{"compound": "cubic C", "space_group": "Fd3̄m", "system": "substitutional Al atom (Al_C), charge state -1", "method": "DFT (r2SCAN)", "displacement of Al from the lattice site [Å]": 0.00}
{"compound": "c-BP", "system": "Al-on-B substitution (Al_B), neutral charge state", "method": "DFT (r2SCAN)", "displacement of Al from the lattice site [Å]": 0.00}
{"compound": "tetragonal GeO₂", "system": "Al-on-Ge substitution (Al_Ge), charge state -1", "method": "DFT (r2SCAN)", "displacement of Al from the lattice site [Å]": 0.00}
{"compound": "rhombohedral ZnInGaO₄", "space_group": "R3m", "system": "Al-on-In substitution (Al_In), ordered cell, neutral defect", "method": "DFT (r2SCAN)", "displacement of Al from the lattice site [Å]": 0.01}
{"compound": "ZnO", "system": "Al-on-Zn substitution (Al_Zn), charge state +1", "method": "DFT (r2SCAN)", "displacement of Al from the lattice site [Å]": 0.00}
{"compound": "zinc-blende GeSi", "space_group": "F-43m", "system": "Al on Si's site, ordered model, charge -1", "method": "DFT (r2SCAN)", "displacement of Al from the lattice site [Å]": 0.00}